First-principles data

According to r2SCAN+rVV10, Sc3AlO6 (space group R-3) has a volumetric mass density of 3.92 g/cm^3, a ΔE vs. competing phases of -1 meV atom⁻¹ and an E_coh per atom of 7.13 eV per atom.
According to the study of a defect (r2SCAN, against HSE06's band edges), a vanadium dopant on an In site in Cu2In2SeS3 (space group C2) has an energy of formation of the defect with the Fermi energy at the gap centre, in the growth limit that favours it of 0.64 eV and a defect formation energy E_f (most stable site, E_F at mid-gap, growth conditions favoring the defect) of 0.64 eV.
According to HSE06, ScVO3 (space group Ibca) (remark: the magnetic order is undecided) has a net magnetization of 0.40 μB/atom.
According to DD-r2SCANH with spin-orbit coupling, LiCuIn2Te4 (space group I-4) has a computed band gap of 1.45 eV.